Calculated properties

Formula  Symmetry  Case  Functional  Result
MnOF  C2/m, No. 12  (1 0 0) surface, terminated by F over Mn2O2  r²SCAN+U  sphere-integrated magnetisation of the outermost manganese atoms 3.31 μ_B
CuC4N2H4Cl2  C2/m  (100) surface, ending in 2 H over Cl  r²SCAN+rVV10  sphere-integrated magnetisation of the outermost copper atoms 0.61 μ_B
CrYB4  Pbam, No. 55  (0 1 0) surface, terminated by 2 B over Y  r2SCAN  sphere-integrated magnetisation of the outermost chromium atoms 1.43 μ_B
BaCo2P2O8  R-3, No. 148  (01-15) surface, terminated by O over O  r²SCAN+U  sphere-integrated magnetisation of the outermost cobalt atoms 2.50 μ_B